Task: estimate the r2SCAN result for interstitial H next to interstitial N in monoclinic HfO2 (P21/c) (charge +2, C1 symmetry, local vibrational mode: the 3rd highest of 4, a bend or wag of H across its bond to N) (remark: the structure may be metastable in r2SCAN).
Answer: change in harmonic vibrational frequency on ¹⁵N labelling of the ¹⁴N atom of the defect -2.8 cm-1 and harmonic isotopic shift on replacing ¹⁶O with ¹⁸O at a site 1.44 Å from the defect's N -3.3 cm-1

Task: estimate the TASK on r2SCAN geometries result for rhombohedral InGaZnO<sub>4</sub> (R3m) with F substituting for 2.78% of the O (1.4×10²¹ dopants per cm³) (crystal with Ga and Zn in separate layers, periodic array of neutral dopants, site beside 1 Ga and 3 Zn, at the undoped r2SCAN lattice, site symmetry m, no spin-orbit coupling) (remark: not checked against measurements; another form is close in energy, and other methods may prefer it).
Answer: electron Fermi energy (E<sub>F</sub> − E<sub>c</sub>) from the unperturbed host band structure at the same carrier concentration 1.249 eV and density of states at E<sub>F</sub> with the host bands unperturbed and E<sub>F</sub> shifted to give the same electron concentration 2.1e+21 per eV per cm³

Q: What does PBEsol on HSE06 geometries give for the Ge–N complex (Ge<sub>Si</sub>–N<sub>Si</sub>) in Si (charge 0, spin 1/2, about C3v symmetry, nucleus: Ge with 3 Si at 2.37 Å, part of the defect and with the most spin) (remark: sensitive to the k-mesh; the isotropic part lacks core polarization)?
A: The ⁷³Ge Fermi contact hyperfine interaction is -57.9 MHz and the ⁷³Ge dipolar hyperfine constant T (A∥ = a<sub>iso</sub> + 2T) is -18.2 MHz.

Q: What does r2SCAN+rVV10 give for one Ar atom in a-Si:H (10% H, H<sub>12</sub>Si<sub>108</sub> cell) (remark: not checked against measurements; a learned potential made the glass)?
A: The incorporation energy at the lowest-energy site (relative to the isolated gas species, negative if bound, median of 5 supercells) is 0.08 eV and the incorporation energy with zero-point correction at the most stable site (from the free gas, negative if exothermic, median over 5 cells) is 0.10 eV.

Q: What does scalar-relativistic r2SCAN give for a pair of neutral Rh and Pt atoms in vacuum (lowest-energy electronic solution found)?
A: The splitting between the two lowest-energy electron configurations found (R = 0.4 Å) is 0.55 eV, the splitting between the two lowest-energy electron configurations found (R = 0.45 Å) is 0.27 eV, the splitting between the two lowest-energy electron configurations found (R = 0.5 Å) is 0.59 eV, the splitting between the two lowest-energy electron configurations found (R = 0.6 Å) is 0.03 eV, the splitting between the two lowest-energy electron configurations found (R = 0.7 Å) is 0.22 eV and the splitting between the two lowest-energy electron configurations found (R = 0.8 Å) is 0.65 eV.

Q: What does HSE06 give for tin atom replacing tungsten next to a missing sulfur atom in a free-standing 2H-WS<sub>2</sub> monolayer (remark: a charge is only barely stable)?
A: The highest stable charge state is 1 e and the smallest stable q (signed) is -2 e.

Q: What does r2SCAN give for the Σ7 (321)[-111] symmetric tilt grain boundary in rock-salt HfN (remark: not checked against measurements)?
A: The work of separation W<sub>sep</sub> to relaxed, clean crystal surfaces is 2.98 J/m^2 and the energy per unit area to cleave the defect-free crystal along the boundary planes is 5.00 J/m^2.

Q: What does ωB97M-V/SMD//B3LYP-D4 with no outer waters give for the aqueous conversion of [Al(C6H16NO3)(OH)(H2O)4]³⁺ (octahedral, singlet, ligand bound by 1 alcohol OH, protonated at alcohol O ×2, amine N and coordinated alcohol O) to [Al(C6H15NO3)(H2O)5]³⁺ (octahedral, singlet, ligand bound by 1 alcohol O, protonated at alcohol O ×2 and amine N) (balanced by liquid water; ligand, in any protonation state: triethanolamine) (remark: not checked against measurements)?
A: The Gibbs energy change under standard-state conditions at 25 °C is 15.8 kJ mol⁻¹.

Q: What does PBEsol give for polar orthorhombic (Pca21) Hf0.5Zr0.5O2 with Ge on 6.25% of the cation sites and Ti on 6.25% of the cation sites (stress-free, one quasi-random Hf14Zr14Ge2Ti2O64 cell, single domain, axis 1 the long one and 3 along the polarization as counted from fluorite) (remark: not checked against measurements; functionals disagree widely)?
A: The e33 piezoelectric coefficient is -1.98 C/m².

Q: What does RPBE//rev-vdW-DF2 give for acetylacetonate ligand transfer to the Al/Co-terminated CoAl(110) surface (Al(C<sub>2</sub>H<sub>5</sub>)<sub>2</sub>(acac)* → Al(C<sub>2</sub>H<sub>5</sub>)<sub>2</sub>* + acac*) (acac: acetylacetonate) (remark: the program warned about an electronic state; DFT didn't follow the whole path; the reactant is unbound in this method, so this means little)?
A: The E<sub>TS</sub> − E<sub>IS</sub>, with the adsorbed reactant as initial state is 0.96 eV.

Q: What does LAK + defect scattering theory give for Ni on Al's site in Mo3Al (Pm-3n) (remark: not checked against measurements)?
A: The residual resistivity per atomic percent in the dilute limit is 14.7 μΩ cm per at.%.

Task: estimate the RPBE ΔSCF on r2SCAN+rVV10 geometries result for an S atom (bonded to 3 Ir of the surface) of reacted COS (split into CO (on Ir) and S (on Ir)) on bare Ir(111) (coverage 0.98 per nm²) (remark: its lab check passed, but had no case like this; other products may be lower).
Answer: E<sub>B</sub>(S 2p3/2) (E<sub>F</sub> = 0, calibrated to one experimental line) 162.07 eV

Task: estimate the r2SCAN+rVV10 result for monoclinic (P21/c) ZrO2 with Al on 6.25% of the cation sites, Ge on 3.12% of the cation sites and compensating vacancies on 1.56% of the O sites (stress-free, one quasi-random Zr29Al2GeO63 cell).
Answer: effective coordination number of Al 5.1, mean bond length at Al sites 1.910 Å, effective coordination number of Zr 6.5, mean bond length at Zr sites 2.129 Å, effective coordination number of Ge 5.4 and mean bond length at Ge sites 1.902 Å

Task: estimate the HSE06+rVV10 on r2SCAN+rVV10 geometries result for lone tin atom on a free-standing one-layer 1T-ZrS<sub>2</sub> membrane with one missing S atom in the top face (as adsorbed, incident from above, supercell with 47 atoms in the sheet) (remark: the spin state depends on the k-mesh).
Answer: absolute HOMO level on the vacuum scale, atom side -5.16 eV and E<sub>LUMO</sub> − E<sub>vac</sub> (atom side) -4.87 eV

Task: estimate the optB88-vdW//r2SCAN+rVV10 result for RuO4 adsorbed on a full inhibitor layer of butylphosphonic acid (bound by BuPO3H2 + OH* → PC4H10O3* + H2O; 0.7 per nm²) on methylated a-SiO<sub>2</sub> slab modeling SiOCH, bearing 2.8 Si-CH<sub>3</sub> groups and 1.4 OH groups per nm² (1.45 nm² periodic slab model) (remark: not checked against measurements; one patch of a glass that a learned potential made; the slab may have a lower form).
Answer: E<sub>ads</sub> of the molecule (negative = bound) -0.48 eV

Task: estimate the r2SCAN + Boltzmann transport with a constant mean free path result for YRh3Si2 (P6/mmm) (r2SCAN structure) (remark: this method missed its lab check; so anisotropic that a polycrystal's value can lie far from the mean).
Answer: weak-field ordinary Hall coefficient at 295 K with the magnetic field along the a axis 0.122 ×10⁻¹⁰ m³/C, low-field ordinary Hall coefficient R<sub>H</sub> at 295 K for B ∥ c -11.1 ×10⁻¹⁰ m³/C and directional mean of the ordinary Hall coefficient for ω<sub>cτ</sub> ≪ 1 at 295 K (R<sub>H</sub> < 0 for electrons) -3.60 ×10⁻¹⁰ m³/C